Simulation summary

At the PET-OMAD-S (machine-learned potential) level, rhombohedral Al2Ga2As3P [R3m, #160] shows a formation energy of -0.39 eV per atom.

According to r2SCAN, tetragonal V2ZrScAs2 [I4mm, #107] has a formation energy of -1.01 eV per atom.

At the RPA@r2SCAN level, W4AlGe [I422] shows a formation energy of 0.20 eV per atom.

At the PBEsol+D3(BJ) level, orthorhombic Sr2GeO4 [Fddd, #70] (remark: doubtful: it includes the strain energy of another functional's geometry) shows a formation energy of -2.68 eV per atom.

According to PBEsol, monoclinic AgS2 [Cc, #9] has a formation energy of 0.01 eV per atom.

At the OFR2 level, orthorhombic CuCo [Amm2, #38] (remark: doubtful: it includes the strain energy of another functional's geometry) shows a formation energy of 0.16 eV per atom.

According to HSE06, tetragonal Al3Os2Ca [P4/mmm, #123] has a formation energy of -0.36 eV per atom.

At the HSE06+D3(BJ) level, trigonal ordered TaTe0.25Se1.75 [P3m1, #156] shows a formation energy of -0.83 eV per atom.

According to mBEEF, trigonal Zn2Cd2S3Te [P3m1, #156] has a formation energy of -0.65 eV per atom.

According to LDA, cubic Cu6Mg2B [Fm-3m, #225] has a formation energy of 0.01 eV per atom.

According to TM, rhombohedral In4Au2Cu [R-3m, #166] has a formation energy of -0.10 eV per atom.

At the vdW-DF2 level, CrRh2 [P63/mmc] shows a formation energy of -0.06 eV per atom.